First-principles data

Formula	Symmetry	Case	Theory	Remark	Result
MnK2I5	I4mm	(100) slab, 4.2 Å film	r2SCAN+rVV10	-	surface energy 0.18 J/m²
Sn2ZrS4Se2	C2/m	-	HSE06+D3	-	lattice constant a 14.12 Å; lattice constant b 3.700 Å; lattice constant c 8.829 Å; density 4.602 g/cm³; mean distance to the nearest neighbour 2.584 Å; β of the conventional cell 105.8 °
ZnCuSrGe2	P4/nmm	-	HSE06 hybrid DFT	doubtful: it includes the strain energy of another functional's geometry	formation energy -0.33 eV per atom
Al8GaInAs8Sb2	Pm	-	DFT (PBEsol)	-	formation energy -0.30 eV per atom
AsSeCl	C2/m	sheet, 3 layers	EV93	-	hole mass (harmonic mean over directions) 0.788 m_e
SnPbSSe	Cm	(010) slab, 10.6 Å film	HISS	-	calculated smallest direct gap 1.648 eV
CuScOS	P4/nmm	-	DFT (PBEsol)	-	lattice constant a 3.602 Å; lattice constant c 8.128 Å; density 4.931 g/cm³; mean distance to the nearest neighbour 2.218 Å; shortest distance between two atoms 2.071 Å
WNb2Ge6	C222	-	DFT (PBEsol)	-	formation energy -0.29 eV per atom